Calculated properties

When Rh3InSn (R-3m) is calculated with DFT (r2SCAN), the modulus of rigidity (G) is 60 GPa and the modulus of elasticity is 159 GPa. When La₂CBr (R3̄m) is calculated with r2SCAN+rVV10, the modulus of rigidity (G) is 34 GPa and the modulus of elasticity is 88 GPa. When Hf₆IrSb₂ (P6̄2m) is calculated with DFT (r2SCAN), the modulus of rigidity (G) is 73 GPa and the modulus of elasticity is 186 GPa. We ran DFT (r2SCAN) on LaPt₃ (Pm3̄m) and found that its modulus of rigidity (G) is 49 GPa and its modulus of elasticity is 134 GPa. When Cd₃Zn₁₃O₂S₁₄ (P4̄m2) is calculated with DFT (r2SCAN), the modulus of rigidity (G) is 31 GPa and the modulus of elasticity is 82 GPa. When MgTi3N (Pm-3m) is calculated with DFT (r2SCAN), the modulus of rigidity (G) is 86 GPa and the modulus of elasticity is 216 GPa. We ran DFT (r2SCAN) on InGa₃O₆ (P1̄) and found that its modulus of rigidity (G) is 70 GPa and its modulus of elasticity is 184 GPa. When Sc₃AlO₂ (P6₃/mmc) is calculated with DFT (r2SCAN), the modulus of rigidity (G) is 88 GPa and the modulus of elasticity is 215 GPa. When LaYScAlO₆ (P1̄) is calculated with DFT (r2SCAN), the modulus of rigidity (G) is 98 GPa and the modulus of elasticity is 251 GPa. When KLaO₂ (R3̄m) is calculated with DFT (r2SCAN), the modulus of rigidity (G) is 39 GPa and the modulus of elasticity is 98 GPa. We ran DFT (r2SCAN) on Sc₃AlO (Pm3̄m) and found that its modulus of rigidity (G) is 70 GPa and its modulus of elasticity is 174 GPa. When Ta₂Nb₁₀SnC₄P₇ (P6̄m2) is calculated with DFT (r2SCAN), the modulus of rigidity (G) is 122 GPa and the modulus of elasticity is 306 GPa. When HoPtAl (Pnma) is calculated with DFT (r2SCAN), the modulus of rigidity (G) is 41 GPa and the modulus of elasticity is 111 GPa. When W₂Be (I4/mcm) is calculated with DFT-PBEsol, the modulus of rigidity (G) is 167 GPa and the modulus of elasticity is 419 GPa. We ran DFT (r2SCAN) on h-WO₃ (P6/mmm) and found that its modulus of rigidity (G) is 123 GPa and its modulus of elasticity is 304 GPa. When NbW9 (R-3m) is calculated with DFT (r2SCAN), the modulus of rigidity (G) is 149 GPa and the modulus of elasticity is 384 GPa. We ran DFT (r2SCAN) on MnFeB₂ (I4₁md) and found that its modulus of rigidity (G) is 183 GPa and its modulus of elasticity is 439 GPa. When Ni3Sn-type Ni₃In is calculated with DFT-PBEsol, the modulus of rigidity (G) is 63 GPa and the modulus of elasticity is 169 GPa. We ran DFT (r2SCAN) on gamma′-Ni3Al (Pm-3m) and found that its modulus of rigidity (G) is 102 GPa and its modulus of elasticity is 261 GPa. When it is measured, the shear modulus is 77 GPa (γ', polycrystalline average) and the Young's modulus is 200 GPa (L1_2, 298 K). We ran DFT (r2SCAN) on Rb₂CaHf₃O₈ (R3̄m) and found that its modulus of rigidity (G) is 36 GPa and its modulus of elasticity is 92 GPa. We ran DFT (r2SCAN) on CdIn₂GeN₄ (Pmn2₁) and found that its modulus of rigidity (G) is 64 GPa and its modulus of elasticity is 169 GPa. When Mo7C3 (P63) is calculated with DFT (r2SCAN), the modulus of rigidity (G) is 153 GPa and the modulus of elasticity is 392 GPa. We ran DFT (r2SCAN) on Cd₃GeO₅ (P4/nmm) and found that its modulus of rigidity (G) is 39 GPa and its modulus of elasticity is 107 GPa. When TaOs₄Al₃ (P4/mmm) is calculated with DFT (r2SCAN), the modulus of rigidity (G) is 137 GPa and the modulus of elasticity is 352 GPa. We ran DFT-PBEsol on Lu₂Ti₄Ga₃N₃ (Cmcm) and found that its modulus of rigidity (G) is 101 GPa and its modulus of elasticity is 246 GPa. When hexagonal Cr₇C₃ (P6₃mc) is calculated with DFT (r2SCAN), the modulus of rigidity (G) is 112 GPa and the modulus of elasticity is 287 GPa. Experimentally, Cr7C3 (phase not stated) has a Young's modulus of 360 GPa (298 K). When Ta3WC3 (R3m) is calculated with DFT (r2SCAN), the modulus of rigidity (G) is 184 GPa and the modulus of elasticity is 461 GPa. When CoNi (Pmma) is calculated with DFT (r2SCAN), the modulus of rigidity (G) is 95 GPa and the modulus of elasticity is 250 GPa. Experimentally, CoNi (fcc, Fm-3m) has a shear modulus of 69.6 GPa and a Young's modulus of 183.4 GPa (tensile test). When TiNiAl (Cmcm) is calculated with DFT (r2SCAN), the modulus of rigidity (G) is 87 GPa and the modulus of elasticity is 218 GPa. When Mg₃PN (Pm3̄m) is calculated with DFT (r2SCAN), the modulus of rigidity (G) is 86 GPa and the modulus of elasticity is 200 GPa. When CsRb₂LuNb₂O₈ (P3̄m1) is calculated with DFT (r2SCAN), the modulus of rigidity (G) is 29 GPa and the modulus of elasticity is 72 GPa. When ZrNi₂RuBe₂ (Cmmm) is calculated with DFT (r2SCAN), the modulus of rigidity (G) is 104 GPa and the modulus of elasticity is 263 GPa.